Simulation summary

| Formula | Symmetry | Case | Theory | Result |
|---|---|---|---|---|
| RuCo2Ni2Al5 (11-20) | Cm | slab thickness = 6.1 Å | r2SCAN | surface energy γ 2.13 J/m² |
| In3Te4 | R-3m | boron-for-tellurium substitution (3-fold site), substitution level 1/16 | r²SCAN+rVV10 | substitutional energy 3.59 eV |
| ordered Mg0.5Cd0.5S0.5Se0.5 | P4/mmm | - | HSE06 | lattice constant a 3.878 Å; lattice parameter c 5.468 Å; crystallographic density Dx 5.004 g/cc; average distance from each atom to its closest neighbor 2.734 Å; shortest interatomic distance d_min 2.734 Å |
| In2Al4As3Sb3 | P1 | - | MS2 | calculated widest DOS gap near the Fermi level EF 0.702 eV; calculated gap between the highest occupied and lowest unoccupied levels 0.702 eV |
| delafossite YCuO2 | R-3m | bismuth-for-copper substitution, substitution level 1/13 | r²SCAN+rVV10 | total spin magnetic moment of the cell 2 μB; highest spin moment of any atom 0.257 μB |
| YSc2N3 | P-3m1 | neutral Sc-on-Y antisite, 24-atom cell, from the pure elements | PET-MAD-S 1.6 (machine-learned potential) | E_form -0.49 eV |
| HfZrCr4 | F-43m | V substituting for Cr, 1 in 16 | r2SCAN | lattice constant a 7.097 Å; average distance from the dopant site to its 6 nearest neighbors 2.534 Å; per-atom volume change ΔV/V0 0.666 % |
| KEuPdO3 | C2/m | - | HISS | magnetic moment 1.00 μ_B/atom |
| Ca3Mg3In2 | P-62m | - | PET-OMat-S (machine-learned potential) | E_f -0.22 eV/atom |
| Li2MnBr2Cl2 | Pmm2 | - | evGW@r²SCAN | calculated electronic band gap 6.71 eV |
| LaCu2F6 | C2/m | (010) surface, 6.1 Å film | HSE06 | magnetic moment 0.11 μ_B/atom |
| HfMoAs | P31m | neutral hydrogen in an interstitial position, 27-atom host supercell | PBEsol | density of electronic states g(E) within roughly 0.4 eV on either side of the Fermi level 0.351 states/eV per atom |